First-principles data

Compound & Symmetry & Functional & Shear modulus [GPa] & Young's modulus [GPa] & Poisson ratio & Density [g/cm³] & Hydrostatic bulk modulus [GPa] & Universal anisotropy index \\
\hline
Sc5HfN4 & C2/m & r2SCAN & 109 & 263 & 0.21 & 5.46 & 151 & 0.19 \\
ZrIrPdGa & I-4m2 & r2SCAN & 55.8 & 153 & 0.37 & 11.9 & 193 & 3.0 \\
Ta$_{2}$Pd intermetallic & P4/nmm & r2SCAN & 71.7 & 193 & 0.35 & 15.3 & 210 & 0.61 \\
Cr$_{2}$H$_{6}$In$_{3}$O$_{14}$Rb & R$\bar{3}$m & r2SCAN & 26.6 & 64.7 & 0.22 & 3.96 & 34.7 & 0.75 \\